Simulation summary

rev-vdW-DF2 run on BH2N(C(CH3)(NCH3))(CH3) adsorbed on Cu(111) finished: minimum adsorbate–surface B–Cu distance = 2.17 Å, minimum adsorbate–surface H–Cu distance = 1.78 Å, minimum adsorbate–surface N–Cu distance = 2.06 Å, longest B-H bond length in the adsorbate = 1.26 Å, boron–nitrogen bond length in the adsorbate = 1.50 Å, longest N-C bond length in the adsorbate = 1.47 Å